Simulation summary

r2SCANh gives MoO4Ta [#13] a net magnetization of 0.00 μB/atom.

r²SCAN predicts that Cl4KMo [#146] has a net magnetization of 0.00 μB/atom.